r2SCAN+rVV10 gives a freestanding Hf₀.₅Zr₀.₅O₂ membrane with (100) faces and 8 cation layers, derived from the tetragonal P42/nmc polymorph (indexed on a 3.6 × 3.6 × 5.2 Å cell, Hf and Zr in alternate planes, with 1 H2O taken up on each face per 37 Å² cell) (remark: not checked against measurements; it may have no barrier to the lower form; sensitive to the arrangement of H; only metastable) a spacing between cation layers 7 and 8 (counted from the face with the higher vacuum level) of 1.459 Å.
r2SCAN+rVV10 predicts that a free-standing (101) slab of polar orthorhombic (Pca21) HfO₂ with 10 cation layers (polar axis c, bare) (remark: not checked against measurements; it may have no barrier to the lower form; only metastable) has a spacing between cation layers 7 and 8 (counted from the polarization's positive face) of 1.870 Å, a spacing between cation layers 8 and 9 (counted from the polarization's positive face) of 1.942 Å and a spacing between cation layers 9 and 10 (counted from the polarization's positive face) of 1.598 Å.
r2SCAN+rVV10 gives a free-standing (001) film of 12 cation layers cut from polar orthorhombic (Pca21) ZrO2 (polar axis c, with 1 × (OH⁻ added on the positive face and H⁺ added on the negative face) per 27 Å² cell) (remark: not checked against measurements) a spacing between cation layers 7 and 8 (counted from the polarization's positive face) of 2.540 Å, a spacing between cation layers 8 and 9 (counted from the polarization's positive face) of 2.542 Å, a spacing between cation layers 9 and 10 (counted from the polarization's positive face) of 2.538 Å, a spacing between cation layers 10 and 11 (counted from the polarization's positive face) of 2.556 Å and a spacing between cation layers 11 and 12 (counted from the polarization's positive face) of 2.510 Å.